W (space group Im-3m), interstitial F at the 1/2⟨111⟩ screw dislocation, Burgers vector 1/2⟨111⟩, line along ⟨111⟩, one defect per 8.2 Å of line by PBEsol => d_NN(F) at the dislocation core 2.11 Å, net charge of F at the dislocation core from Löwdin population analysis -0.32 e, core-centre distance of the minimum-energy site 1.5 Å, percentage excess in Voronoi volume at its preferred site in the pristine core 2.8 %
Si (silicon) (space group Fd3̄m), interstitial F at the 30° Shockley partial, Burgers vector 1/6⟨112⟩, line along ⟨110⟩, glide plane (111), core structure: glide set, with its core atoms paired along the line, one defect per 15.4 Å of line by r2SCAN => shortest interatomic distance from F in the bulk crystal (charge state +1) 1.75 Å, Löwdin charge of F in the bulk, charge state +1 -0.41 e